{"compound": "monoclinic HfO2", "system": "In_Hf–N_O pair, charge +3, spin 1/2, on the O site with 3 Hf at a mean 2.08 Å, about C1 symmetry, nucleus: Hf with 7 O at 2.03 to 2.31 Å, 3.1 Å from the atom with the most spin", "method": "hybrid DFT (HSE06)", "remark": "the isotropic part lacks core polarization", "smallest-magnitude principal value of the ¹⁷⁷Hf hyperfine tensor [MHz]": 19.4, "hafnium-177 hyperfine interaction tensor eigenvalue with the middle absolute value [MHz]": 19.7, "¹⁷⁷Hf principal hyperfine coupling constant (largest in magnitude) [MHz]": 25.4}
{"compound": "pristine Ir(111) slab", "system": "band of the symmetric C-H stretch of CH2 bonded to C and Ir (one mode per cell) at the reacting site after the step ZnEt* → Zn* + Et* (earlier: ZnEt2 dissociates at its bond to Et), supercell cross-section 1.0 nm²", "method": "DFT (PBEsol)", "remark": "such values missed their lab check in r2SCAN+rVV10; the product may have lower forms", "harmonic vibrational wavenumber ν̃ [cm-1]": 2934}
{"compound": "polar orthorhombic (Pca21) HfO2 with Sc on 12.5% of the cation sites and compensating vacancies on 3.12% of the O sites", "system": "(111) film at +2% biaxial strain, one quasi-random Hf28Sc4O62 cell, uniform polarization reversal with oxygen crossing the cation planes, through Pbcm", "method": "r2SCAN+rVV10", "remark": "not checked against measurements", "transition-state energy for polarization switching, relative to the initial polar state [meV per formula unit]": 160.1, "E_reversed − E_initial (dopants fixed in place) [meV per formula unit]": 1.5, "half of the polarisation reversal 2P_s along the c-axis [μC/cm²]": 67.6, "spontaneous polarization along the film normal [μC/cm²]": 38.3}
{"compound": "gas-phase dissociative electron attachment e⁻ + Mn(iPr-amd)2 → Mn(iPr-amd) + iPr-amd⁻", "system": "iPr-amd: N,N'-diisopropylacetamidinato", "method": "B2GP-PLYP-D3(BJ)//ωB97X-D3(BJ)", "remark": "not checked against measurements", "0 K thermochemical threshold energy [eV]": 2.27}
{"compound": "uncoated GaN(10-10) substrate", "system": "ordered monolayer of the amine C18H39N (R-NH2 → RNH2*, R = octadecyl), surface density 3.04 molecules per nm², 1 in each cell", "method": "r2SCAN+rVV10 on rev-vdW-DF2 geometries", "remark": "not checked against measurements; protons moved, so the layer isn't quite the equation's product", "energy change per molecule on reaction of the gas with the uncoated surface (negative if energy is released) [eV]": -3.62}
{"compound": "a-GaZnO (Ga:Zn = 2:1)", "system": "O atom (neighbours Ga at 1.85 Å (which has 4 O), Ga at 1.92 Å (4 O), Ga at 1.96 Å (5 O); 2.21 Å from the defect) at an O vacancy (charge +2; the missing O was bonded to 3 Ga; nearest metals Ga at 2.0 Å, Ga at 2.2 Å, Ga at 2.4 Å, Zn at 3.1 Å and Ga at 3.1 Å)", "method": "r2SCAN with a full core hole", "remark": "such values missed their lab check; a learned potential made the glass", "chemical shift of the O K absorption edge onset vs. the same atom with the defect absent [eV]": 0.46, "E_centroid(with defect) − E_centroid(without defect) for the same atom's O K-edge absorption [eV]": -0.14}
{"compound": "diamond cubic Si", "space_group": "Fd-3m", "system": "Al on Si's site next to N on Si's site, charge -1, Cs symmetry, local vibrational mode: the 2nd highest of 2", "method": "RPBE at r2SCAN's lattice", "harmonic wavenumber for a supercell of 64 lattice sites with single-k-point sampling [cm-1]": 603}
{"compound": "rutile TiO2", "space_group": "P4_2/mnm", "system": "Pd_Ti, charge +2, spin 1, about Cs symmetry, nucleus: O with 3 Ti at 1.91 to 2.04 Å, 2.76 Å from the atom with the most spin, mean of 4 alike", "method": "r2SCAN on HSE06 geometries", "remark": "a lower, rearranged state exists; in a test radical the isotropic part was over 25% off the all-electron value", "¹⁷O isotropic hyperfine coupling constant [MHz]": -2.17, "anisotropic part b of the ¹⁷O hyperfine interaction (A∥ = a_iso + 2b) [MHz]": -2.52}